First-principles data

r²SCAN+U predicts that monoclinic V$_{3}$CrO$_{8}$ (space group Cm, monoclinic) has an elastic constant C$_{46}$ of -4.8 GPa.